Computed values

When TaCrAl in Amm2, no. 38 is calculated with r2SCAN, the elastic tensor component C11 is 360 GPa, the elastic tensor component C12 is 81.7 GPa, the elastic tensor component C13 is 91.8 GPa, the elastic tensor component C22 is 322 GPa, the elastic tensor component C23 is 97.7 GPa and the elastic tensor component C33 is 327 GPa.
When Na2Cu2B12O21 in C2/c, no. 15 is calculated with r2SCAN, the elastic tensor component C11 is 49.3 GPa, the elastic tensor component C12 is 20.6 GPa, the elastic tensor component C13 is 11.2 GPa, the elastic tensor component C22 is 41.0 GPa, the elastic tensor component C23 is 12.0 GPa and the elastic tensor component C33 is 160 GPa.
When Ni5GeB in P4/mmm, no. 123 is calculated with r2SCAN, the elastic tensor component C11 is 309 GPa, the elastic tensor component C12 is 211 GPa, the elastic tensor component C13 is 161 GPa, the elastic tensor component C33 is 355 GPa, the elastic tensor component C44 is 75.8 GPa and the elastic tensor component C66 is 160 GPa.
We ran r2SCAN on Sc4ZnGaAl2 in R-3m, no. 166 and found that its elastic tensor component C11 is 178 GPa, its elastic tensor component C12 is 46.3 GPa, its elastic tensor component C13 is 21.3 GPa, its elastic tensor component C33 is 203 GPa, its elastic tensor component C44 is 40.4 GPa and its elastic tensor component C14 is -35.2 GPa.
We ran r2SCAN on SrCaTi2Ge2O10 in P21, no. 4 and found that its elastic tensor component C44 is 32.8 GPa, its elastic tensor component C55 is 77.9 GPa, its elastic tensor component C66 is 55.3 GPa, its elastic tensor component C15 is 47.9 GPa, its elastic tensor component C25 is 11.4 GPa and its elastic tensor component C35 is 5.4 GPa.
We ran r²SCAN+U on CsMoO(P2O7) in P21/c, no. 14 and found that its elastic tensor component C46 is -2.1 GPa.
When Co2RuAlC in P4/mmm, no. 123 is calculated with r2SCAN, the elastic tensor component C11 is 416 GPa, the elastic tensor component C12 is 141 GPa, the elastic tensor component C13 is 107 GPa, the elastic tensor component C33 is 531 GPa, the elastic tensor component C44 is 114 GPa and the elastic tensor component C66 is 111 GPa.
When ThOTe in P4/nmm, no. 129 is calculated with r2SCAN, the elastic tensor component C11 is 165 GPa, the elastic tensor component C12 is 35.2 GPa, the elastic tensor component C13 is 17.2 GPa, the elastic tensor component C33 is 16.2 GPa, the elastic tensor component C44 is 20.2 GPa and the elastic tensor component C66 is 59.1 GPa.
We ran r²SCAN+rVV10 on C5H4O2N4 in P-1 and found that its elastic tensor component C44 is 10.0 GPa, its elastic tensor component C55 is 24.2 GPa, its elastic tensor component C66 is 5.1 GPa, its elastic tensor component C14 is -5.1 GPa, its elastic tensor component C15 is -3.2 GPa and its elastic tensor component C16 is 6.0 GPa.
When Tb2Rh3Si5 in C2/c is calculated with r2SCAN, the elastic tensor component C11 is 241 GPa, the elastic tensor component C12 is 142 GPa, the elastic tensor component C13 is 103 GPa, the elastic tensor component C22 is 251 GPa, the elastic tensor component C23 is 104 GPa and the elastic tensor component C33 is 238 GPa.
When C10H28Co2N2O18 in P-1, no. 2 is calculated with r²SCAN+U+rVV10, the elastic tensor component C24 is 9.7 GPa, the elastic tensor component C25 is 2.2 GPa, the elastic tensor component C26 is -0.7 GPa, the elastic tensor component C34 is 10.4 GPa, the elastic tensor component C35 is -0.1 GPa and the elastic tensor component C36 is 1.5 GPa.
We ran r2SCAN on LaPd4In6 in P-6m2, no. 187 and found that its elastic tensor component C11 is 135 GPa, its elastic tensor component C12 is 83.6 GPa, its elastic tensor component C13 is 78.1 GPa, its elastic tensor component C33 is 145 GPa and its elastic tensor component C44 is 36.9 GPa.